{"compound": "Si(110), with one H on each top Si atom, after replacing 7.2 H per nm² by Cl", "system": "reaction H(surface) + HCl(g) → Cl(surface) + H2(g), 1.25 nm² cell", "method": "HSE06//r2SCAN+rVV10", "remark": "r2SCAN+rVV10 missed its lab check on metals", "coverage-averaged reaction energy, 0 → this coverage [eV]": -0.47, "mean ΔE_rxn from 4.8 nm⁻² up to this coverage [eV]": -0.27}
{"compound": "Cl-covered Al(111) at a coverage of 3.6 Cl atoms/nm², starting from the clean surface", "system": "reaction HCl(g) → Cl(surface) + 1/2 H2(g), 0.83 nm² surface cell", "method": "RPBE//r2SCAN+rVV10", "remark": "r2SCAN+rVV10 missed its lab check; a rebuilt layer, which a real surface needn't reach", "coverage-averaged reaction energy, 0 → this coverage [eV]": -0.89}
{"compound": "F-covered Mo(100) at a coverage of 5.1 F atoms/nm², starting from the clean surface", "system": "reaction F(g) → F(surface), 0.79 nm² surface cell", "method": "rev-vdW-DF2//r2SCAN+rVV10", "remark": "r2SCAN+rVV10 missed its lab check; r2SCAN+rVV10's magnetism here may be an artefact", "coverage-averaged reaction energy, 0 → this coverage [eV]": -5.51}
{"compound": "N-covered RuAl(110) at a coverage of 4.0 N atoms/nm², starting from the clean surface", "system": "reaction 1/2 N2(g) → N(surface), 1.00 nm² surface cell", "method": "rev-vdW-DF2//r2SCAN+rVV10", "remark": "r2SCAN+rVV10 missed its lab check; r2SCAN+rVV10's magnetism here may be an artefact", "coverage-averaged reaction energy, 0 → this coverage [eV]": -0.78, "mean ΔE_rxn from 1.0 nm⁻² up to this coverage [eV]": -0.75}
{"compound": "β-Si3N4(0001) with 6.0 OH and 6.0 NH per nm², after replacing 2.0 OH per nm² by Cl", "system": "reaction OH(surface) + HCl(g) → Cl(surface) + H2O(g), 1.50 nm² cell", "method": "rev-vdW-DF2//r2SCAN+rVV10", "remark": "not checked against measurements; the starting surface has a lower form", "coverage-averaged reaction energy, 0 → this coverage [eV]": 0.23, "mean ΔE_rxn from 0.7 nm⁻² up to this coverage [eV]": 0.20}
{"compound": "hydroxylated α-Al2O3(0001), with 15.3 bridging OH per nm², after replacing 0.7 OH per nm² by Cl", "system": "reaction OH(surface) + HCl(g) → Cl(surface) + H2O(g), 1.37 nm² cell", "method": "r2SCAN+rVV10", "remark": "not checked against measurements", "coverage-averaged reaction energy, 0 → this coverage [eV]": 0.36}
{"compound": "rearranged form of bare β-Ga2O3(010), after replacing 10.2 O per nm² by S", "system": "reaction O(surface) + 1/2 S2(g) → S(surface) + 1/2 O2(g), 1.37 nm² cell", "method": "rev-vdW-DF2//r2SCAN+rVV10", "remark": "not checked against measurements; a rebuilt layer, which a real surface needn't reach", "coverage-averaged reaction energy, 0 → this coverage [eV]": 1.07}
{"compound": "MoS2 nanosheet one layer thick, carrying 5.7 F adatoms per square nanometre", "system": "reaction F(g) → F(surface), 1.40 nm² surface cell", "method": "rev-vdW-DF2//r2SCAN+rVV10", "remark": "not checked against measurements; a rebuilt layer, which a real surface needn't reach; its electronic state is in doubt", "coverage-averaged reaction energy, 0 → this coverage [eV]": -2.97}